Computed values

According to HSE06 ΔSCF on r²SCAN+rVV10 geometries, a C atom (in C9H24HfN3O3; bonded to 3 H and N; one of 3 alike) of the adsorbed product of the step O-Hf(NEtMe)3* + O3 → O-Hf(NEtMe)2(NMeCHMe-OOOH)* (earlier: Hf(NEtMe)4 binds at O-H and loses NEtMe as HNEtMe) on silanol-terminated SiO2 (α-cristobalite, (101) face) with 4.9 single ≡Si–OH sites per nm² (adsorbed at an areal density of 0.61/nm²) (remark: not checked against measurements; the product may have lower forms) has a core-level C 1s binding-energy shift (relative to C bonded to 3 H and N in gaseous Hf(NEtMe)4) of 0.05 eV.
According to HSE06 ΔSCF on r²SCAN+rVV10 geometries, a C atom (in C5H3F6O2; bonded to H, O and 2 C) of reacted hexafluoroacetylacetone (enol) (turned into C5H3F6O2 (with H from the slab, on Si)) on Si(100)-(2×1), with one H on each dimer atom (coverage 0.85 per nm²) (remark: not checked against measurements; other products may be lower) has a core-level C 1s binding-energy shift (relative to C bonded to O and 2 C in gaseous Hhfac, 1.23, 1.43 and 1.54 Å from its heavy neighbours) of -2.63 eV.
According to HSE06 ΔSCF on r²SCAN+rVV10 geometries, a C atom (bonded to 3 H and C) of intact adsorbed EtSH on fluorinated monoclinic HfO2(-111), with 18.3 F per nm² (coverage 0.76 per nm²) (remark: not checked against measurements; the surface is metastable, as it has a lower form; a bond of the surface opens) has a core-level C 1s binding-energy shift (relative to C bonded to 3 H and C in gaseous EtSH) of 0.16 eV.
According to HSE06 ΔSCF on r²SCAN+rVV10 geometries, a C atom (in C2H8NSi; bonded to 3 H and N; C-N 1.48 Å) of reacted SiH3(NMe2) (split into C2H8NSi (on O and Zn) and H (on Ga)) on bare a-InGaZnO4 surface (adsorbed at an areal density of 0.86/nm²) (remark: not checked against measurements; one small patch, and a learned potential made the glass; other products may be lower) has a core-level C 1s binding-energy shift (relative to C bonded to 3 H and N in gaseous SiH3(NMe2)) of 0.64 eV.
According to r²SCAN ΔSCF on r²SCAN+rVV10 geometries, a C atom (bonded to O and Co, and to 3 Ir of the surface) of intact adsorbed CoCp(CO)2 on adsorbate-free Ir (111) facet (adsorbed at an areal density of 0.98/nm²) (remark: not checked against measurements; partly dissociated, with a bond stretched by over 18%; at best metastable, as a reacted form is lower) has a core-level C 1s binding-energy shift (relative to C bonded to O and Co in gaseous CoCp(CO)2, after adding the adsorbate-free surface's work function) of -2.20 eV, an initial-state part of the C 1s shift (relative to C bonded to O and Co in gaseous CoCp(CO)2, after adding the adsorbate-free surface's work function) of 1.19 eV and a final-state (screening) part of the C 1s shift (relative to C bonded to O and Co in gaseous CoCp(CO)2, after adding the adsorbate-free surface's work function) of -3.39 eV.
According to RPBE ΔSCF on r²SCAN+rVV10 geometries, a C atom (bonded to 2 H, N and C; one of 2 alike) of intact adsorbed trimethyl(pyrrolidino)silane on adsorbate-free Ru (0001) facet (adsorbed at an areal density of 0.99/nm²) (remark: not checked against measurements) has a core-level C 1s binding-energy shift (relative to C bonded to 2 H, N and C in gaseous SiMe3(NC4H8), after adding the adsorbate-free surface's work function) of -0.54 eV.
At the LAK ΔSCF on r²SCAN geometries level, a C atom (bonded to 5 Ti at 2.06 to 2.10 Å and 1 Al at 2.07 Å; bonded to the added Al; 1.9 Å into the electrode from the electrode's outer plane) at Al on Ti's site (in the electrode's outer plane) in a stack of amorphous HfO2 layer between (001)-oriented Ti3AlC electrodes (remark: atoms' shifts narrowly missed their lab check; one small model of the interface; the stack's own moments are left out) shows a core-level C 1s binding-energy shift (relative to the same atom without the defect) of 0.08 eV.
At the RPBE ΔSCF on r²SCAN+rVV10 geometries level, a C atom (in C4H10AlO; bonded to 3 H and C; 3.7 Å above the adsorbate-free surface's top heavy atom) of reacted AlMe2(OiPr) (split into C4H10AlO (on Mo) and CH3 (on Mo)) on bare Mo(110) (coverage 0.89 per nm²) (remark: not checked against measurements; other products may be lower) shows a core-level C 1s binding-energy shift (relative to C bonded to 3 H and C in gaseous AlMe2(OiPr), after adding the adsorbate-free surface's work function) of -0.61 eV.